Calculated properties

| Crystal | System | Theory | Remark | Result |
|---|---|---|---|---|
| α-cristobalite SiO₂(101) surface with 4.9 Si-H groups per nm² | reaction Si-H* + Ru(tmm)(CO)3 → Si-Ru(CO)3(tmm·H)* (Ru(tmm)(CO)3 = tricarbonyl(trimethylenemethane)ruthenium), 1.63 nm² cell | HSE06-D3(BJ)//r2SCAN+rVV10 | r2SCAN+rVV10 missed its lab check on barriers | activation barrier from the adsorbed state 2.57 eV; energy of the transition state with respect to the separated reactants 2.07 eV |
| H-covered Si(111) with one adatom bound to each topmost Si | etch step (*Si)SiHCl2 + H2O(g) → *SiH + SiHCl2(OH)(g) (H2O breaking the last Si-Si back bond), 1.15 nm² cell | RPBE//r2SCAN+rVV10 | r2SCAN+rVV10 missed its lab check on barriers | activation energy from the adsorbed state 1.45 eV; energy of the transition state with respect to the infinitely separated reactants 1.50 eV; activation energy of the reverse reaction starting from the adsorbed products 2.32 eV; overall barrier height (greatest energy of any state above any preceding one, desorption steps included) 1.50 eV |